Computed values

[PBEsol] In3NAsSb (space group P3m1), +1.6% biaxial strain in the (0001) plane: atomic volume = 26 Å3/atom
[PET-MAD-S 1.6 (machine-learned potential)] GeHfO8SiTi (space group I-4m2), at 10 gigapascals: atomic volume = 10 Å3/atom
[PBE] As2Ga2Mg (space group R-3m): atomic volume = 22 Å3/atom
[MACE-MPA-0 (machine-learned potential)] Ca2NbO6Ru (space group I4/m): atomic volume = 12 Å3/atom
[PET-OMat-S (machine-learned potential)] B2CNi2Y (space group I4/mmm), at 6 gigapascals: atomic volume = 11 Å3/atom
[PBE] Br8Cl2Pb5 (space group P4/n): atomic volume = 32 Å3/atom
[PBEsol] Al4Co3 (space group Cm): atomic volume = 13 Å3/atom
[PET-OMat-S (machine-learned potential)] Ge4HfN8Si (space group C2/m), uniaxial strain ∥ [001]: -0.75%: atomic volume = 11 Å3/atom